Calculated properties

Formula; Space group; Case; Functional; Remark; Result
wurtzite GaN; P6₃mc; Mn_Ga-Fᵢ, charge +2, spin 1/2, about Cs symmetry, nucleus: Ga with 4 N at 1.90 to 2.03 Å, 3.51 Å from the atom with the most spin; HSE06; may be spin-contaminated; "⁶⁹Ga quadrupolar coupling constant C_Q 61.0 MHz; quadrupolar asymmetry parameter η_Q 0.08; Voronoi atomic spin population ρ 0.000 electrons; spin-up minus spin-down s occupation in the atom's PAW sphere 0.002 electrons; N_p↑ − N_p↓ in the atom's PAW sphere 0.001 electrons; atomic d spin population ρ_d (PAW sphere) -0.004 electrons"
O vacancy with added 2 H near the interface of SiO2 on Si(001) (model 2); -; 1.4 Å into the amorphous SiO2 from interface 1; HSE06; "one site in one model; the passivant doesn't stay bonded at the defect"; net spin magnetic moment in charge state +2 0.00 Bohr magnetons
hydroxylated α-cristobalite SiO₂(101) (single silanols, 4.9 OH/nm²); -; "reaction O-SiH2I* + N2O → O-SiHI(OH)* + N2 (oxidant's insertion; following O-H* + SiH2I2 → O-SiH2I* + HI; the grafted Si is bonded to one O of the surface), 1.63 nm² cell"; HSE06-D3(BJ)//r²SCAN+rVV10 with a CCSD(T) cluster correction; not checked against measurements; "E_a (from the adsorbed state) 2.04 eV; ΔE_TS (vs. separated reactants) 1.74 eV; reverse barrier height measured from the adsorbed product state 6.59 eV; effective activation barrier E_eff (maximum height of any state above any preceding state, desorption included) 2.04 eV"
solid Ho(O2CtBu)3; -; chain structure, space group P63/m, an ordered model of a disordered crystal; PBE0-D4//rev-vdW-DF2; "the same calculation in rev-vdW-DF2 missed its lab check on differences between like compounds; melting and decomposition are ignored; this method overstates metal-organics' vapor pressures, on average over tenfold; the volume may be wrong, to judge by measurements; a very soft mode may overstate the entropy and pressure"; "log10 of the vapor pressure in Pa at 25 °C -21.1; log10 of the vapor pressure in Pa at 375 °C 1.5; log10 of the vapor pressure in Pa at 425 °C 2.8; log10 of the vapor pressure in Pa at 475 °C 4.0; T_sub at a vapor pressure of 1 Torr 671 K"
ordinary Al–O bond near the interface between the Al₂SiO₅ film and the GaN(0001) surface; -; 1.4 Å into the amorphous Al2SiO5 from interface 1, the Ga face, (0001), of GaN against Al2SiO5, total charge 0, reaction: among the atoms of Al-O + HF, a step that breaks O-H, O-Al, O-Al, Al-F, Al-O and Al-F and forms O-H, Al-O, Al-F and Al-O; HSE06; "one path at one site in one model; an end point may not be fully relaxed; the path dips below its end; not checked against measurements"; relative energy of the final state (zero: separated neutral site and HF gas molecule) 0.89 eV
amorphous Ga₂O₃; -; O atom (bonded to 3 Ga at 1.85 to 1.90 Å), defect-free, quenched sample 6; r2SCAN; "such values missed their lab check; a learned potential made the glass"; "C_Q(¹⁷O) 5.40 MHz; η_Q 0.34"
amorphous ternary oxide containing indium and zinc in a mole ratio of 1 to 5; -; "In atom (bonded to 6 O; 3.76 Å from the defect) at an O vacancy holding one H (charge +1; as H on metal; the missing O was bonded to 1 In and 3 Zn; nearest metals Zn at 2.1 Å, Zn at 2.2 Å, Zn at 2.4 Å, In at 2.4 Å and Zn at 3.1 Å)"; r2SCAN; "not checked against measurements; a learned potential made the glass; without the cell's charged background, about 0.2 eV higher per unit of positive charge; with the core hole its sign may differ"; "initial-state indium 1s core-electron binding energy minus its mean value in the film without defects 0.27 eV; change in the atom's initial-state In 1s binding energy on introducing the defect 0.20 eV"
(100) germanium substrate, originally bare with buckled dimers in a p(2×2) pattern, that has taken up 4.7 × 10¹⁴ HF/cm²; -; recoil ejection of H from the surface, kick along the outward normal to the H atom, which has 1 H-Ge bond to the surface and lies 0.16 Å below the highest atom, 1.28 nm² cell at 0 K; r²SCAN molecular dynamics; this method missed its lab check on differences between elements' cohesive energies; "threshold recoil energy 3.30 eV; ratio of threshold recoil energy to frozen-atom removal energy 1.01"
reaction CoCp(CO)2* → Co(cyclo[CCHCHCHCH])(CO)2* + H* on Si-terminated CoSi2(111) precovered with 2.7 N(CH3)2 per nm²; -; 1.49 nm² cell; RPBE//rev-vdW-DF2; the reactant is unbound in this method, so this means little; activation energy from the adsorbed reactant 1.34 eV
amorphous ternary oxide containing gallium and zinc in a mole ratio of 5 to 1; -; Ga atom (bonded to 4 O at 1.80 to 1.90 Å), defect-free, quenched sample 8; r2SCAN; "such values missed their lab check; a learned potential made the glass"; "⁷¹Ga quadrupolar coupling constant C_Q -12.3 MHz; η_Q 0.69"
reaction Al(C2H5)2(Cp)* → Al(C2H5)(Cp)* + C2H5* on Al-terminated NiAl(100); -; -; harmonic transition-state theory on r²SCAN+rVV10//rev-vdW-DF2; the same calculation in rev-vdW-DF2 missed its lab check on barriers; reactive sticking coefficient at 300 °C (log10) 0.0
a free-standing (110) film of 6 cation layers cut from tetragonal (P42/nmc) ZrO2; -; indexed on a 3.6 × 3.6 × 5.2 Å cell, with 1 × (O replaced by 2 F) on each face per 26 Å² cell; PBEsol on r²SCAN+rVV10 geometries; "not checked against measurements; the bare film is only metastable; it may have no barrier to the lower form; only metastable"; total-energy change per oxygen atom of the bare film replaced by 2 F, with uptake of HF and release of H₂O (exothermic if negative) -2.464 eV
Rh; Fm-3m; randomly placed Sn atoms on Rh sites, 2.9 per 100 lattice sites; PBEsol; -; "smallest nearest-neighbour separation between tin atoms 2.93 Å; shortest Sn–Rh distance 2.63 Å; smallest nearest-neighbour separation between rhodium atoms 2.61 Å"
α-Al₂O₃ (0001) (hydroxylated, bridging OH: 15.3 nm⁻²); -; "C atom (in a molecule with no bond to the surface; bonded to 3 H and C) of intact adsorbed butanal, coverage 0.73 per nm²"; r²SCAN on r²SCAN+rVV10 geometries; -; "ground-state q_Bader(C) 0.06 e; final-state Bader charge of C, including the core-hole charge -1.10 e; core-hole-induced increase in the adsorbate's Bader electron count (overestimates CT) 0.07"
amorphous In-Ga-Zn oxide (In:Ga:Zn = 1:4:1); -; "O atom (bonded to 2 Ga and 1 Zn; 3.66 Å from the defect) at an O vacancy holding two H (charge 0; as two H on metals; the missing O was bonded to 3 Ga; nearest metals Ga at 2.1 Å, Ga at 2.3 Å, Ga at 2.9 Å, Zn at 3.0 Å and Ga at 3.2 Å)"; LAK on r²SCAN geometries; "such values missed their lab check; a learned potential made the glass; includes a lasting rearrangement of the glass"; C_Q(¹⁷O) 5.41 MHz
amorphous In-Zn oxide (In:Zn = 2:1); -; "O atom (bonded to 3 In and 1 Zn; 2.59 Å from the defect) at interstitial H (charge +1; as a hydroxyl; nearest metals Zn at 2.4 Å, In at 2.8 Å, In at 2.8 Å, In at 2.9 Å and In at 3.2 Å)"; r2SCAN; "not checked against measurements; a learned potential made the glass; without the cell's charged background, about 0.2 eV higher per unit of positive charge; with the core hole its sign may differ"; "initial-state oxygen 1s core-electron binding energy minus its mean value in the film without defects 0.69 eV; change in the atom's initial-state O 1s binding energy on introducing the defect 0.24 eV"
cubic ZnSe; -; point defect Hᵢ, net spin 0 μB at charge +1 and 1 μB at charge 0; r2SCAN; one charge is never the lowest (negative U); "mass-weighted displacement ΔQ between charge states +1 and 0 8.03 amu^½ Å; largest atom displacement on changing charge state, +1/0 2.38 Å"
Si0.5Ge0.5(100)-(2×1), with one F on each dimer atom; -; etch step F2(g) → F (on a further Si) + F (on the site's neighbour Ge and a further Ge), with the surface's Ge-Ge parted (the first reaction of F2 near the Si-Ge back bond of (*Ge)2(*GeF)SiF), at a site with one Si that starts bonded to F at 1.59, Ge at 2.38, Ge at 2.39 and Ge at 2.46 Å, 1.22 nm² cell; HSE06-D3(BJ)//r²SCAN+rVV10; "r2SCAN+rVV10 missed its lab check on barriers; another bond may react more easily; one random arrangement of the alloy"; "energy barrier from the adsorbed reactants to the transition state 0.13 eV; ΔE_TS vs. isolated reactants 0.14 eV; backward activation energy E_a,b 5.20 eV; overall activation energy (maximum energy increase from any state to any subsequent state) 0.14 eV"
near-interface H_i at the GaAs(001)/pseudomorphic Al₀.₂₅Ga₀.₇₅As interface; -; 0.1 Å into the GaAs from interface 1, bonded to 1 As + 1 Ga at charge +1, bonded to 1 Ga at charge -1, Fermi level at the VBM of GaAs, against H2 molecules; r2SCAN; "one site in one model; not checked against measurements"; "E_f (q = +1) 0.99 eV; E_f (q = 0) 1.93 eV; E_f (q = -1) 2.17 eV"
gaseous Co(SiHCl2)(tmeda)Cl; -; tmeda: tetramethylethylenediamine; ωB97M-V//ωB97X-D3(BJ); -; energy of the doublet relative to the quartet 37.8 kJ mol⁻¹
the reaction SiH3N(CH3)2* → N(CH3)2* + SiH3* on Si-terminated Mo3Si(110) precovered with 5.9 I per nm²; -; 1.35 nm² cell; r²SCAN+rVV10//rev-vdW-DF2; "the same calculation in rev-vdW-DF2 missed its lab check on clean surfaces' barriers; the layer rearranges into a higher form than its reference, and a lower one may exist; it binds differently on the clean surface"; difference in gas-referenced transition-state energy between the covered and clean surfaces (covered − clean) 2.80 eV
IrF₆* → IrF₅* + F* on Ir(111) precovered with 21.3 B/nm²; -; 1.03 nm² cell; harmonic transition-state theory on optB88-vdW//rev-vdW-DF2; "the same calculation in rev-vdW-DF2 missed its lab check on clean surfaces' barriers; the surface itself rearranges; an adsorbed state may be short-lived; the search may have missed a lower arrangement of the layer; may be too fast, as any rise to the separated fragments isn't counted"; "decadic logarithm of the forward rate coefficient in s⁻¹ at 200 °C 11.9; decadic logarithm of the forward rate coefficient in s⁻¹ at 300 °C 12.0; decadic logarithm of the forward rate coefficient in s⁻¹ at 400 °C 12.1"
rupture of the Si–N bond of Si(NH₂)₂F-NHSiH₃ (a molecular model of silicon nitride) by the HF₂⁻ anion together with the NH₄⁺ cation in water; -; 3 further explicit waters, etchant at 1 mol/L, its parts already together, associative path; LC-ωPBE-D3(BJ)/SMD//B3LYP-D4; this method missed its lab check; "G_rel of the 4th TS (H transfer, 25 °C, zero at separated reactants) -50.9 kJ mol⁻¹; ΔG(INT4) vs. separated reactants (adduct, 25 °C) -71.2 kJ mol⁻¹; Gibbs energy of the hydrogen-transfer transition state TS5 referenced to infinitely separated reactants at 25 °C -32.0 kJ mol⁻¹; G(fifth intermediate, adduct) − G(separated reactants) at 25 °C -60.7 kJ mol⁻¹; relative free energy of TS6 (Si-N scission, 25 °C, isolated reactants = 0) -26.7 kJ mol⁻¹"
amorphous ternary oxide containing indium and gallium in a mole ratio of 1 to 2; -; "Ga atom (bonded to 4 O; 3.88 Å from the defect) at an O vacancy (charge 0; the missing O was bonded to 3 Ga; nearest metals Ga at 1.6 Å, Ga at 2.0 Å, Ga at 2.1 Å, In at 3.3 Å and Ga at 3.4 Å)"; r2SCAN; "such values missed their lab check; a learned potential made the glass; includes a lasting rearrangement of the glass"; "⁷¹Ga quadrupolar coupling constant C_Q -17.7 MHz; η_Q 0.46"
polar orthorhombic (Pca21) ZrO₂ with In on 6.25% of the cation sites and compensating vacancies on 1.56% of the O sites; -; (111) film at -2% biaxial strain, one quasi-random Zr30In2O63 cell, uniform polarization reversal through the tetragonal structure; r2SCAN; "the same calculation in r2SCAN+rVV10 missed its lab check; real films switch at far lower fields"; "intrinsic coercive field for forward switching, from the steepest slope of the energy path 6.2 MV/cm; intrinsic E_c from the steepest slope of the path (backward) 6.1 MV/cm"
elementary step SiH₃CH₃* → SiH₂CH₃* + H* on the Si termination of NiSi₂(111) at 15.6 nm⁻² Ni precoverage; -; 1.15 nm² cell; optB88-vdW//rev-vdW-DF2; "the same calculation in rev-vdW-DF2 missed its lab check on clean surfaces' barriers; it binds differently on the clean surface"; difference in gas-referenced transition-state energy between the covered and clean surfaces (covered − clean) -1.76 eV
gas-phase dissociative ionization e⁻ + SbMe2(NEtMe) → SbMe(NEtMe) + CH3⁺ + 2 e⁻; -; -; ωB97M-V//ωB97X-D3(BJ); not checked against measurements; thermochemical reaction threshold ΔE(0 K) 12.19 eV
a vacancy of Al at the 180° domain wall on (21-30) in wurtzite AlN; -; an IDB* with a kink every 2½ cells, whose step moves those kinks, charge -3, one defect per 123 Å² of wall; r²SCAN on r²SCAN+rVV10 geometries; not checked against measurements; domain-wall motion barrier without the defect, for the same wall area 1.519 eV
NbC; Fm3̄m; Mn diffusing by the vacancy mechanism, on Nb's site, paired with a vacancy of Nb; optB86b-vdW on r²SCAN geometries; -; transition-state manganese magnetic moment 1.73 Bohr magnetons
gas-phase ion-pair formation e⁻ + Co(CO)(NO)(PMe3) → Co(NO)(PMe3)⁻ + CO⁺ + e⁻; -; -; PBE0-D3(BJ)//ωB97X-D3(BJ); "not checked against measurements; a structure keeps a stray imaginary mode"; thermochemical reaction threshold ΔE(0 K) 15.33 eV
HfO₂; Pca2₁; Ti_Hf-Oᵢ, charge +2, at a 3-fold site of O, C1 symmetry, local vibrational mode: the highest of 2, mainly a stretch of O-O; PBEsol at r²SCAN's lattice; its lab check passed, but had no case like this; ω_harm 911 cm⁻¹
diffusion of P along the coincidence interface between Rh(111) and Ti-terminated TiN(111); -; matched at 16:13 surface cells, rotated by 13.9°, TiN strained by -0.4% and -0.4%; r2SCAN; "this method missed its lab check; an idealized interface; may depend on the cell's width"; energy of the P–vacancy complex on Rh sites above the most stable P configuration there 1.14 eV